{"formula": "tetragonal LuSiTi", "sg": "No. 129", "case": "neutral Si antisite on the Ti site (Si_Ti), 24-atom simulation cell, with respect to the elemental phases", "xc": "r2SCAN+D3(BJ)", "remark": "doubtful: it includes the strain energy of another functional's geometry", "formation enthalpy [eV]": 0.2}